DFT results

1. Nb$_{2}$CSi in R-3m: PET-MAD-S 1.6 (machine-learned potential) bulk modulus K 197 GPa
2. RbPb2I5 in I4/mcm: PET-MAD-S 1.6 (machine-learned potential) bulk modulus K 13 GPa
3. TiWZrC$_{2}$ in R3m: PET-OMat-S (machine-learned potential) bulk modulus K 209 GPa
4. germanium(II) sulfide in R3m: DFT (LDA) bulk modulus K 58 GPa [expt.: GeS (alpha-SnS type, Pnma): bulk modulus 40.7 GPa]
5. B2 YRh: DFT (LDA) bulk modulus K 132 GPa
6. PbGe in F-43m, with the lattice vectors of SnGe: DFT-PBEsol bulk modulus K 66 GPa
7. ordered NiGe$_{0.25}$Si$_{0.75}$ in Pm: PET-OMat-S (machine-learned potential) bulk modulus K 156 GPa
8. zinc blende aluminium antimonide: PBE+D3(BJ) bulk modulus K 56 GPa [expt.: bulk modulus 57 GPa (zincblende, EDXD)]
9. HfSi$_{5}$N$_{8}$ in F-43m: GFN1-xTB (tight binding) bulk modulus K 207 GPa
10. SnHg$_{3}$Hf$_{4}$O$_{12}$ in Im-3: MACE-MPA-0 (machine-learned potential) bulk modulus K 173 GPa
11. PtAu in P-6m2: MACE-MPA-0 (machine-learned potential) bulk modulus K 186 GPa
12. FeCo$_{2}$Si in Fm-3m: PET-OMat-S (machine-learned potential) bulk modulus K 185 GPa